r²SCAN gives antipolar orthorhombic (Pbca) ZrO2 with Ga on 12.5% of the cation sites and Nb on 12.5% of the cation sites (stress-free, one quasi-random Zr24Ga4Nb4O64 cell) (remark: not checked against measurements) an energy relative to the monoclinic phase of 76.7 meV per formula unit.

r²SCAN predicts that non-polar orthorhombic (Pbcn) Hf0.5Zr0.5O2 with Si on 18.8% of the cation sites (stress-free, one quasi-random Hf13Zr13Si6O64 cell) (remark: not checked against measurements; the monoclinic phase is strongly distorted) has an energy relative to the monoclinic phase of 48.8 meV per formula unit.

GGA-PBEsol predicts that yttrium and phosphorus co-doped Hf0.5Zr0.5O2, antipolar orthorhombic phase (Pbca), at 9.38% and 9.38% of cation sites, respectively (σ = 0, single SQS configuration, Hf13Zr13Y3P3O64) (remark: not checked against measurements; a more distorted form of the stress-free monoclinic phase is lower) has an energy relative to the monoclinic phase of 53.8 meV per formula unit.

GGA-PBEsol predicts that tetragonal (P42/nmc) Hf0.5Zr0.5O2 with Al on 9.38% of the cation sites and P on 9.38% of the cation sites (stress-free, one quasi-random Hf13Zr13Al3P3O64 cell) (remark: the same calculation in r2SCAN+rVV10 missed its lab check; the tetragonal cell is distorted, and is tetragonal only on average) has an energy relative to the monoclinic phase of -62.9 meV per formula unit.

r²SCAN gives non-polar orthorhombic ZrO2 (space group Pbcn) doped with 37.5 cat.% Sn (σ = 0, single SQS configuration, Zr20Sn12O64) (remark: not checked against measurements; the monoclinic phase is strongly distorted) an energy relative to the monoclinic phase of -2.7 meV per formula unit.

r²SCAN predicts that P42/nmc tetragonal ZrO2 containing 37.5% titanium on the metal sites (σ = 0, single SQS configuration, Zr20Ti12O64) (remark: the same calculation in r2SCAN+rVV10 missed its lab check; the tetragonal cell is distorted, and is tetragonal only on average) has an energy relative to the monoclinic phase of 32.4 meV per formula unit.